Simulation summary

Er2AsCl2 (P-3m1) was studied in r2SCAN+rVV10, where its cell volume per atom equals 25 Å^3/atom. monoclinic Sn2O3 (P21/c) was studied in r²SCAN, where its cell volume per atom equals 15 Å^3/atom.